* monoclinic (H3O)I·2H2O [Cc]: r2SCAN+rVV10 EFG tensor eigenvalue Vzz for I -6.74 ×10²¹ V/m², η of the EFG at I 0.50, I quadrupolar coupling constant CQ (absolute value) 112 MHz, highest-frequency I NQR line 32.2 MHz
* tetragonal BaAgAuSb2 [P4/nmm]: HSE06 hybrid DFT calculated band gap Eg 0.00 eV
* monoclinic CaZn11Si [C2/m]: r2SCAN meta-GGA volume-normalised absorption cross-section of a small spherical particle in water over 400–700 nm 7.5 μm²/μm³, volume-normalised absorption cross-section of a small spherical particle in water over 700–1350 nm 2.3 μm²/μm³
* rhombohedral Y2MnCo [R3m]: r2SCAN+rVV10 Co quadrupolar coupling constant CQ (absolute value) 24.1 MHz, highest-frequency Co NQR line 5.17 MHz
* Ag2Sn3Se6 [C2/m]: r2SCAN meta-GGA volume-normalised absorption cross-section of a small spherical particle in water over 400–700 nm 11 μm²/μm³, volume-normalised absorption cross-section of a small spherical particle in water over 700–1350 nm 8.6 μm²/μm³
* orthorhombic MoPd3 [Pmmn]: r2SCAN meta-GGA formation energy per atom -0.04 eV atom⁻¹
* rhombohedral Ba6SnNb4O18 [R-3m]: r2SCAN meta-GGA number of electrons in occupied 4d states per Nb atom 2.6, VBM-referenced center of mass of the occupied Nb 4d partial DOS -3.13 eV, number of electrons in occupied 2p states per O atom 5.1, VBM-referenced center of mass of the occupied O 2p partial DOS -1.76 eV
* rhombohedral PbMo(BO3)2 [R-3]: r2SCAN+U average molybdenum spin moment with its induced spin polarisation included 2 Bohr magnetons